At the r2SCAN level, Zn2Li2Na2Se3S (Cm, monoclinic) shows a static dielectric constant ε_0 of 10.
At the r2SCAN level, KLuTe2 (R-3m) shows a static dielectric constant ε_0 of 12.